Calculated properties

tetragonal MgLa₃Y₂ (P4/mmm) / r2SCAN meta-GGA (remark: doubtful: it relaxed to a cell whose proportions differ from the given one's by over 8%) / density of electronic states g(E) within roughly 0.2 eV on either side of the Fermi level 1.409 states/eV per atom / G_VRH 14.39 GPa / E_Hill 37.53 GPa / elastic stiffness constant C11 52.84 GPa / elastic stiffness constant C12 12.04 GPa / elastic stiffness constant C13 30.40 GPa
W5Ru3 (P-4m2) / HISS (remark: doubtful) / density of electronic states g(E) within roughly 0.2 eV on either side of the Fermi level 0.667 states/eV per atom
DyY2Si6 (R-3m) / HSE06 hybrid DFT / density of electronic states g(E) within roughly 0.2 eV on either side of the Fermi level 0.520 states/eV per atom / electron spin polarization in an energy window around EF 0.71 % / largest local magnetic moment (spin contribution) 5.026 Bohr magnetons
hexagonal V₄AuC₂P (P6̄m2), cell parameters taken from Ta₄AuC₂P / HSE06 hybrid DFT / density of electronic states g(E) within roughly 0.2 eV on either side of the Fermi level 0.460 states/eV per atom
ScZr2ZnCu2Al3 (Amm2) / r2SCAN meta-GGA / density of electronic states g(E) within roughly 0.2 eV on either side of the Fermi level 0.340 states/eV per atom
Sb4GaP4As (Imm2) / DFT-LDA / density of electronic states g(E) within roughly 0.2 eV on either side of the Fermi level 0.327 states/eV per atom
hexagonal RuNi₂Cu (P6̄m2), -0.75% uniaxial strain parallel to [11̄00] / DFT (PBEsol) / density of electronic states g(E) within roughly 0.2 eV on either side of the Fermi level 1.093 states/eV per atom / Fermi-surface average of vF 3.157 10⁵ m/s / ħω_p (directional average) 6.024 eV / (ρλ)_avg over directions 6.380 10⁻¹⁶ Ω m² / strain energy per atom 0.502 meV per atom / uniaxial stress σ (positive in tension) -1.974 GPa
Nb8Ag (I4/mmm), +0.5% biaxial strain in the (001) plane / DFT (PBEsol) / density of electronic states g(E) within roughly 0.2 eV on either side of the Fermi level 0.961 states/eV per atom / strain energy per atom 0.725 meV per atom / direction-averaged in-plane stress σip (positive for tension) 1.211 GPa
tetragonal WRu₂Ni (I4/mmm) / HISS (remark: doubtful: it relaxed to a cell whose proportions differ from the given one's by over 8%) / density of electronic states g(E) within roughly 0.2 eV on either side of the Fermi level 0.720 states/eV per atom / Fermi-surface average of vF 5.197 10⁵ m/s
tetragonal CaY₂InO (P4/mmm) / rSCAN / density of electronic states g(E) within roughly 0.2 eV on either side of the Fermi level 0.418 states/eV per atom
La2PtGe3 (Imm2), on the lattice of La2PtSi3 / HSE06 hybrid DFT / density of electronic states g(E) within roughly 0.2 eV on either side of the Fermi level 0.356 states/eV per atom
cubic TiIrCuAl (F4̄3m) / r2SCAN+rVV10 / density of electronic states g(E) within roughly 0.2 eV on either side of the Fermi level 0.774 states/eV per atom / Fermi-surface average of vF 2.991 10⁵ m/s / ħω_p (directional average) 3.934 eV / (ρλ)_avg over directions 10.56 10⁻¹⁶ Ω m²
tetragonal Ag₂Cu (I4/mmm) / DFT (PBEsol) / density of electronic states g(E) within roughly 0.2 eV on either side of the Fermi level 0.278 states/eV per atom / Fermi-surface average of vF 10.59 10⁵ m/s / ħω_p (directional average) 8.609 eV / intraband plasma energy for polarisation parallel to the basal plane 8.597 eV / Drude plasma energy ħω_p along the c axis 8.631 eV / (ρλ)_avg over directions 8.338 10⁻¹⁶ Ω m²
trigonal Ca₂GdO₃ (P3̄m1) / SCAN+rVV10 (remark: not the ground state) / density of electronic states g(E) within roughly 0.2 eV on either side of the Fermi level 0.211 states/eV per atom / electron spin polarization in an energy window around EF -6.36 % / largest local magnetic moment (spin contribution) 6.955 Bohr magnetons
monoclinic CuZr₂ (C2/m), at a pressure of 7.5 GPa / optB86b-vdW / density of electronic states g(E) within roughly 0.2 eV on either side of the Fermi level 0.972 states/eV per atom
tetragonal VW₃ (P4/mmm) / WC / density of electronic states g(E) within roughly 0.2 eV on either side of the Fermi level 0.389 states/eV per atom / Fermi-surface average of vF 7.131 10⁵ m/s
orthorhombic VWCu₂ (Cmmm) / optB86b-vdW / density of electronic states g(E) within roughly 0.2 eV on either side of the Fermi level 1.050 states/eV per atom / Fermi-surface average of vF 3.579 10⁵ m/s
WNb3C4 (P-6m2) / DFT (PBEsol) / density of electronic states g(E) within roughly 0.2 eV on either side of the Fermi level 0.718 states/eV per atom
orthorhombic Nb₄Ni (Fmmm), at a pressure of 12 GPa / DFT-LDA / density of electronic states g(E) within roughly 0.2 eV on either side of the Fermi level 0.919 states/eV per atom
orthorhombic MoPt₅ (Cmmm) / r2SCAN+rVV10 / density of electronic states g(E) within roughly 0.2 eV on either side of the Fermi level 1.034 states/eV per atom
tetragonal SrCoGa (P4/nmm) / DFT (PBEsol) / density of electronic states g(E) within roughly 0.2 eV on either side of the Fermi level 0.437 states/eV per atom / G_VRH 25.60 GPa / E_Hill 61.60 GPa / elastic stiffness constant C11 119.0 GPa / elastic stiffness constant C12 28.18 GPa / elastic stiffness constant C13 20.42 GPa
tetragonal Co₂NiCdN (P4/mmm) / r2SCAN-L / density of electronic states g(E) within roughly 0.2 eV on either side of the Fermi level 0.712 states/eV per atom / electron spin polarization in an energy window around EF -59.25 % / largest local magnetic moment (spin contribution) 1.255 Bohr magnetons
tetragonal La₂PtNiB₂N₂ (P4̄m2) / HSE06 hybrid DFT / density of electronic states g(E) within roughly 0.2 eV on either side of the Fermi level 0.293 states/eV per atom / G_VRH 86.85 GPa / E_Hill 222.6 GPa / elastic stiffness constant C11 257.1 GPa / elastic stiffness constant C12 137.3 GPa / elastic stiffness constant C13 104.1 GPa
orthorhombic Hf₃TiC₂N₂ (Cmmm) / HISS+SOC / density of electronic states g(E) within roughly 0.2 eV on either side of the Fermi level 0.219 states/eV per atom
RhCu2In (P4/mmm) / TM / density of electronic states g(E) within roughly 0.2 eV on either side of the Fermi level 0.257 states/eV per atom / Fermi-surface average of vF 6.514 10⁵ m/s
VMoPd (P4/nmm) / DFT-LDA / density of electronic states g(E) within roughly 0.2 eV on either side of the Fermi level 0.939 states/eV per atom
Ti4GaC2As (P-6m2) / optB88-vdW / density of electronic states g(E) within roughly 0.2 eV on either side of the Fermi level 0.586 states/eV per atom
tetragonal ditantalum silicide (I4/mcm), -1.2% uniaxial strain parallel to [100] / DFT (PBEsol) / density of electronic states g(E) within roughly 0.2 eV on either side of the Fermi level 0.554 states/eV per atom / strain energy per atom 1.753 meV per atom / uniaxial stress σ (positive in tension) -2.892 GPa
tetragonal ScCuAg (I4mm) / r2SCAN meta-GGA / density of electronic states g(E) within roughly 0.2 eV on either side of the Fermi level 0.362 states/eV per atom / Fermi-surface average of vF 5.368 10⁵ m/s / ħω_p (directional average) 4.525 eV / intraband plasma energy for polarisation parallel to the basal plane 4.728 eV / Drude plasma energy ħω_p along the c axis 4.090 eV / (ρλ)_avg over directions 15.28 10⁻¹⁶ Ω m²
trigonal Sc₂CuGa₃ (P3m1) / WC / density of electronic states g(E) within roughly 0.2 eV on either side of the Fermi level 0.238 states/eV per atom
LaYRu2Co2B4 (C222), +0.75% uniaxial strain along [100] / BEEF-vdW / density of electronic states g(E) within roughly 0.2 eV on either side of the Fermi level 0.288 states/eV per atom / strain energy per atom 0.615 meV per atom / uniaxial stress σ (positive in tension) 2.088 GPa
tetragonal Ti₄IrPd (P4/mmm) / r2SCAN meta-GGA / density of electronic states g(E) within roughly 0.2 eV on either side of the Fermi level 0.542 states/eV per atom